First-principles data

RhAcN (P4/mmm), element: H / r²SCAN / mean hydrogen binding energy in the H-filled host: 0.32 eV
Er2RhIr (P4/mmm), element: H / r²SCAN / mean hydrogen binding energy in the H-filled host: 0.38 eV